First-principles data

## Co-Pd-Ga compound Co3PdGa4 (Pmmm)
r²SCAN results
DOS at the Fermi level: 0.28 per eV per atom

## ordered Ba0.25Ca0.75Al2 (R3m)
r²SCAN results
DOS at the Fermi level: 0.48 per eV per atom

## TmCuSb2 (P4/nmm)
r²SCAN results
DOS at the Fermi level: 0.30 per eV per atom

## La-Zn-Al compound La2Zn3Al5 (Ibam)
r²SCAN results
DOS at the Fermi level: 0.25 per eV per atom

## Sc-In compound Sc13In2 (P-1)
r²SCAN results
DOS at the Fermi level: 0.96 per eV per atom

## Sc4Ag3Zn (P4/mmm)
r²SCAN results
DOS at the Fermi level: 0.66 per eV per atom

## rubidium silver plutonium chloride Rb3Ag2PuCl9 (C2/m)
r²SCAN+U results
DOS at the Fermi level: 0.39 per eV per atom

## lanthanum rhodium zinc antimonide La2Rh4ZnSb3 (P-4m2)
r²SCAN results
DOS at the Fermi level: 0.50 per eV per atom

## Y-Mg-Sn compound Y2MgSn9 (P4/mmm)
r²SCAN results
DOS at the Fermi level: 0.44 per eV per atom

## Mn-Pd-Sn compound MnPd15Sn4 (P4/mmm)
r²SCAN results
DOS at the Fermi level: 0.43 per eV per atom

## Ni-Pt compound Ni5Pt (Cmmm)
r²SCAN results
DOS at the Fermi level: 1.22 per eV per atom

## Zn2Cu2La2CaSi4 (Immm)
r²SCAN results
DOS at the Fermi level: 0.36 per eV per atom

## La-Cu-Au compound La2Cu5Au5 (Pmmm)
r²SCAN results
DOS at the Fermi level: 0.48 per eV per atom

## gadolinium bismuth oxide Gd6BiO12 (R-3)
r²SCAN results
DOS at the Fermi level: 0.35 per eV per atom

## La2TiAu3Ge4 (P-4m2)
r²SCAN results
DOS at the Fermi level: 0.42 per eV per atom

## La3GaTe2 (Fddd)
r²SCAN+rVV10 results
DOS at the Fermi level: 0.35 per eV per atom

## La2IrGa2 (C2/m)
r²SCAN results
DOS at the Fermi level: 0.75 per eV per atom

## aluminum boride Al3B28 (P1)
r²SCAN results
DOS at the Fermi level: 0.036 per eV per atom

## Co-Zn-In compound CoZnIn (Pmmm)
r²SCAN results
DOS at the Fermi level: 0.28 per eV per atom

## Y-Ni-Cu compound YNiCu2 (Cmcm)
r²SCAN results
DOS at the Fermi level: 0.46 per eV per atom

## calcium platinum oxide Ca3PtO6 (R-3)
r²SCAN results
DOS at the Fermi level: 0.56 per eV per atom

## Sc-Ru-Zn compound ScRuZn4 (F-43m)
r²SCAN results
DOS at the Fermi level: 0.60 per eV per atom

## Sr-Zn-Bi compound Sr5Zn2Bi5 (C2/m)
r²SCAN+rVV10 results
DOS at the Fermi level: 0.28 per eV per atom

## Y-Mg-In compound Y4Mg5In (C2/m)
r²SCAN results
DOS at the Fermi level: 0.61 per eV per atom

## Y4MgAu (F-43m)
r²SCAN results
DOS at the Fermi level: 1.07 per eV per atom

## iron platinum oxide FePtO4 (I41md)
r²SCAN+U results
DOS at the Fermi level: 0.22 per eV per atom

## yttrium copper sulfide Y3CuS2 (Immm)
r²SCAN results
DOS at the Fermi level: 0.70 per eV per atom

## Sc2Cu3Ga (R-3m)
r²SCAN results
DOS at the Fermi level: 0.57 per eV per atom

## Ba3Ag2Ga4 (C2/m)
r²SCAN results
DOS at the Fermi level: 0.50 per eV per atom

## Mg-Rh-Zn compound Mg2Rh9Zn (P4/mmm)
r²SCAN results
DOS at the Fermi level: 1.11 per eV per atom

## ZrCu4Al2 (P21/m)
r²SCAN results
DOS at the Fermi level: 0.41 per eV per atom

## Ba-In-Bi compound BaIn3Bi3 (R-3)
r²SCAN+rVV10 results
DOS at the Fermi level: 0.27 per eV per atom